When the (111) surface of Al3Si (Pm-3m) (slab: large) is calculated with r²SCAN, the energy of adsorption of CH3 (r²SCAN meta-GGA) is 0.56 eV.